First-principles data

- β-Si₃N₄(0001) with 6.0 NH₂/nm² and 6.0 NH/nm², band of the rock of NH2 bonded to Si (one mode per cell) at the reacting site before the step N-MoCl4* + NH3 → N-MoCl3(NH2)* + HCl (earlier: MoCl5 binds at N-H and loses Cl as HCl; one surface proton had also moved), 1.5 nm² cell: PBEsol (remark: not checked against measurements) infrared intensity (per cell, field normal to the surface) 5.1 km/mol
- α-cristobalite SiO2(101) with 4.9 single silanols per nm², band of the umbrella of CH3 bonded to C (one mode per cell) at the reacting site before the step O-Hf(NEtMe)(OH)2* + H2O → O-Hf(OH)3* + HNEtMe (earlier: Hf(NEtMe)4 binds at O-H and loses NEtMe as HNEtMe, then H2O replaces the grafted group's NEtMe with OH, releasing HNEtMe (twice)), 1.6 nm² cell: PBEsol (remark: not checked against measurements; rough, from few k-points) infrared intensity (per cell, summed over both in-plane directions) 21 km/mol
- (1̄11) facet of monoclinic HfO₂ hydroxylated to 2.3 terminal and 2.3 bridging OH sites per nm², band of the umbrella of CH3 bonded to C (2 modes per cell) at the reacting site after the step O-H* + GaEt3 → O-GaEt2* + C2H6, 1.3 nm² cell: PBEsol (remark: not checked against measurements; the product may have lower forms) infrared intensity (per cell, field normal to the surface) 0.4 km/mol
- bare ruthenium (0001) substrate, band of the antisymmetric deformation of CH3 bonded to N (the lower in wavenumber of 2 such; 2 modes per cell) at the reacting site after the step SiMe3* → SiMe2* + Me* (earlier: SiMe3(NMe2) dissociates at its bond to NMe2), 1.0 nm² cell: rev-vdW-DF2 (remark: not checked against measurements; the product may have lower forms) infrared intensity (per cell, field normal to the surface) 0.3 km/mol
- amorphous InGaZnO₄ slab bearing 6.9 OH per square nanometer of surface, band of the bend of OH bonded to Ga and In (mixed with the bend of OH bonded to two Zn; the 3rd highest in wavenumber of 3 such; one mode per cell) at the reacting site before the step O-H* + O-AlMe2* → (O)2AlMe* + CH4 (earlier: AlMe3 monomer binds at O-H and loses Me as CH4), 1.2 nm² cell: rev-vdW-DF2 (remark: not checked against measurements; one small patch, and a learned potential made the glass) infrared intensity (per cell, field normal to the surface) 0.0 km/mol
- otherwise H-terminated Si(001)-2×1, band of the Si-Cl stretch of Cl bonded to Si (one mode per cell) at the reacting site before the step Cl* + H* → HCl(g) (with both atoms from the first of two neighbouring top atoms that aren't dimerised (SiH-Cl and SiH-H); each site atom also has an outer H), 2.4 nm² cell: PBEsol (remark: not checked against measurements; rough, from few k-points) infrared intensity (per cell, summed over both in-plane directions) 8.0 km/mol
- bare molybdenum (110) substrate, band of the antisymmetric Mo-C stretch of C bonded to three Mo, O and W (the highest in wavenumber of 3 such; one mode per cell) at the reacting site after the step W(CO)6 → W(CO)5* + CO*, 1.1 nm² cell: r²SCAN+rVV10 (remark: not checked against measurements; the product may have lower forms) infrared intensity (per cell, field normal to the surface) 1.4 km/mol